| Formula | System | Functional | Remark | Mean energy of the lowest Sb p level in the valence band (above the valence band edge) [eV] | Bottom of the lowest Sb p level in the valence band (above the valence band edge) [eV] | Top of the lowest Sb p level in the valence band (above the valence band edge) [eV] | Filling of the lowest Sb p level in the valence band [%] | Share on Sb of the lowest Sb p level in the valence band [%] |
|---|---|---|---|---|---|---|---|---|
| Sb-doped CdTe (F-43m, 9.0×10²⁰ cm⁻³, 6.25% of Te sites substituted) | periodic array of neutral dopants, at the undoped r2SCAN+rVV10 lattice, no spin-orbit coupling | HSE06 on r²SCAN geometries | not checked against measurements | -0.600 | -0.600 | -0.600 | 100 | 35 |